| Compound | Space group | System | Method | Remark | Result |
|---|---|---|---|---|---|
| Ir$_{3}$ZnGa$_{2}$ | P4/mmm | cadmium atom occupying a zinc lattice site, 1 of 4 replaced | r2SCAN | - | a 3.028 angstrom; c 9.134 angstrom; ⟨d⟩ from the doped site to its 8 NNs 2.716 angstrom; relative change in volume per atom 1.981 % |
| Ni2AuIn2 | P4/mbm | Hg substituting for In, 1 in 12 | r2SCAN | - | a 6.875 angstrom; c 3.394 angstrom; ⟨d⟩ from the doped site to its 6 NNs 2.656 angstrom; relative change in volume per atom 0.189 % |
| Mg$_{2}$AgGaSe$_{4}$ | I$\bar{4}$2m | - | SOGGA | - | atomic volume 25.0 Å3/atom |
| Nb3V3Mo6Si4 | P1 | - | HSE06 | - | formation energy per atom -0.49 eV/atom |
| (110)-oriented PbSbO$_{2}$I surface | P2$_{1}$/m | 11.0 Å thin film | PBEsol | - | E$_{vac}$ − E$_{VBM}$ 5.87 eV |
| Ta$_{2}$VPd$_{9}$ | P4/mmm | neutral palladium vacancy (site 2 of 4), 24-atom host supercell | PBEsol | not the ground state | N(E) within ~0.4 eV of E$_{F}$ 0.873 states/eV per atom; spin polarization ratio near the Fermi energy 49.82 %; total spin magnetic moment of the cell 5.53 μ_B; largest atomic spin magnetic moment 2.178 μ_B |
| Ti$_{2}$NbVSi$_{4}$ | Pmmm | lead atom occupying a titanium lattice site (next to 4 Nb and 8 Si), x_Pb = 25% | r2SCAN | - | a 3.549 angstrom; cell length b 4.543 angstrom; c 7.577 angstrom; ⟨d⟩ from the doped site to its 12 NNs 2.971 angstrom; relative change in volume per atom 6.201 % |
| Ag$_{2}$ZnGeTe$_{4}$ | I$\bar{4}$ | - | r2SCAN | - | calculated widest DOS gap near the Fermi level E$_{F}$ 0.616 eV; calculated energy gap between occupied and unoccupied states 0.412 eV |